Simulation summary

CdSbSnI (Pmmn, No. 59) | PET-OMAD-S (machine-learned potential) (remark: without LO-TO splitting) | top optical phonon 141 cm-1